Within DFT-r2SCAN, Y4N2Se2S in C2/m (remark: without LO-TO splitting) is found to have a highest-frequency Γ mode without LO–TO splitting of 658 1/cm.
Within DFT-r2SCAN, CaHf2F11 in Ibam (remark: has imaginary modes; without LO-TO splitting) is found to have a highest-frequency Γ mode without LO–TO splitting of 623 1/cm.
Within DFT-r2SCAN, BaB12H12 in #159 (remark: without LO-TO splitting) is found to have a highest-frequency Γ mode without LO–TO splitting of 2594 1/cm.
SrLaCuTeS2 in Cmcm was studied in r2SCAN+rVV10 (remark: without LO-TO splitting), where its highest-frequency Γ mode without LO–TO splitting equals 276 1/cm.
CaCuAs2O7 in #14 was studied in DFT-r2SCAN (remark: without LO-TO splitting), where its highest-frequency Γ mode without LO–TO splitting equals 938 1/cm.
Within r2SCAN+U, Ni3PdO6 in #146 (remark: without LO-TO splitting) is found to have a highest-frequency Γ mode without LO–TO splitting of 618 1/cm.
CrAsSe4 in C2/m was studied in r2SCAN+rVV10 (remark: without LO-TO splitting), where its highest-frequency Γ mode without LO–TO splitting equals 283 1/cm.
Within DFT-r2SCAN, monoclinic double perovskite Sr2CaMoO6 (remark: without LO-TO splitting) is found to have a highest-frequency Γ mode without LO–TO splitting of 785 1/cm.
Y2GeMoO8 in #82 was studied in DFT-r2SCAN (remark: without LO-TO splitting), where its highest-frequency Γ mode without LO–TO splitting equals 881 1/cm.
Within r2SCAN+rVV10, CoN2Se2 in #12 (remark: has imaginary modes; without LO-TO splitting) is found to have a highest-frequency Γ mode without LO–TO splitting of 2398 1/cm.
Within r2SCAN+U, Ca2NiRhO6 in #12 (remark: has imaginary modes; without LO-TO splitting) is found to have a highest-frequency Γ mode without LO–TO splitting of 679 1/cm.
Within r2SCAN+U, CaNiO3 in #194 (remark: has imaginary modes; without LO-TO splitting) is found to have a highest-frequency Γ mode without LO–TO splitting of 711 1/cm.